Calculated properties

La3TeS2Br3 (P21/m) by r²SCAN+D4 (remark: the crystal is unstable) → ΔE for Br(s) release 2.33 eV per Br atom
ZnSc₂S₄ thiospinel by DD-r²SCANH with spin-orbit coupling → calculated band gap 1.85 eV [experiment: band gap = 2.1 eV (spinel)]
Tl₂ZnSiSe₄ (I4̄2m) by HSE → calculated band gap 0.97 eV
Na₂LaBiS₄ (I4̄m2) by rev-vdW-DF2 → calculated minimum direct band gap 1.08 eV